Calculated properties

At the PBEsol level, CsBrF2 (space group Pnnm) ((010)-plane biaxial strain: +1.5%) shows a lowest optical phonon at the zone centre (negative if imaginary) of 25.89 cm⁻¹, a mean electronic relative permittivity of 2.354 and a long-wavelength refractive index (mean over directions) of 1.534.

According to PET-OMAD-S (machine-learned potential), BaCaPtGa (space group R3m) has a lowest optical phonon at the zone centre (negative if imaginary) of 56.07 cm⁻¹.

According to PBEsol, Mg3Y3RhSi2 (space group P-62m) has a volume of 20.7 Å³/atom.

According to HSE12s, Hf2AgNi (space group Amm2) has a calculated band gap of 0.00 eV.

At the LDA level, Ca2Al2Se5 (space group P-3m1) ((0001)-plane biaxial strain: +1.5%) shows a lowest optical phonon at the zone centre (negative if imaginary) of 36.99 cm⁻¹.

At the HSE06 level, PtS (space group P42/m) (remark: without LO-TO splitting) shows a top optical phonon of 451 cm-1.

At the PBEsol level, LaTaAsO (space group P4/nmm) (on the lattice of LaTaPO) shows a mean distance to the nearest neighbour of 2.489 Å and a mean distance from the As site to its 4 nearest neighbours of 2.643 Å.

At the SG4 level, Cs2TiSe3 (space group Cmcm) (-2% biaxial strain in the (010) plane) shows a volume of 33.1 Å³/atom.